Compound	Symmetry	Functional	Formation energy referenced to the Pmmm phases of Co3IrAl4 and Co3IrGa4 [meV/atom]	Poisson's ratio (Hill)	Longitudinal sound speed in the polycrystalline material [km/s]	Transverse sound velocity vt of the polycrystalline aggregate [km/s]	θD from the mean sound velocity [K]
Co-Ir-Al-Ga compound Co3IrAl2Ga2	Pmmm, orthorhombic	PBEsol	1.592	0.299	5.888	3.153	457.9